Calculated properties

Compound  Symmetry  Theory  Result
MnCo2B  Pnma  MACE-MPA-0 (machine-learned potential)  volume 9.6 Å³/atom
TiW2HfSi4  Pmm2  SevenNet-l3i5 (machine-learned potential)  bulk modulus K 141 GPa